* tetragonal SrTiO<sub>3</sub>(001) surface with TiO<sub>2</sub> termination, bare to begin with, plus 9.9 adsorbed HF per nm², removal of one surface atom as H2O(g), surface area of 1.21 nm² per cell: rev-vdW-DF2//r2SCAN+rVV10 (remark: not checked against measurements; a rebuilt layer, which a real surface needn't reach; an upper bound) removal energy (at the easiest site found, with any ligands taken from the surface) 0.49 eV
* amorphous HfAl2O5, reaction Al-O + H2 → Al-H + H-O of one molecule with one Al-O bond, lowest found in a search over such bonds: r2SCAN on r2SCAN+rVV10 geometries (remark: barely checked against measurements; a learned potential made the glass; probably about 0.2 eV too low, to judge by coupled cluster on molecules; the search is unsure in glasses with a metal; includes a lasting rearrangement of the glass) transition-state energy (relative to the free gas and the empty glass) 0.83 eV
* O vacancy with added NH near the HfO<sub>2</sub>/Si(001) interface, depth 0.3 Å into a-HfO<sub>2</sub> above interface 1, the upper Si(001) face: TASK (remark: one site in one model; shallow levels aren't counted; the passivant doesn't stay bonded at the defect; includes a wider rearrangement of the stack; its depth differs with its charge) stable charge with the Fermi level at the VBM of Si 2 e, stable charge with the Fermi level at the CBM of Si 0.00 e
* single germanium atom on the ruthenium (0001) surface covered by a full monolayer of hydrogen at fcc hollow sites: RPBE (remark: the same calculation in r2SCAN+rVV10 missed its lab check on barriers) hopping diffusion barrier in the easiest direction 0.917 eV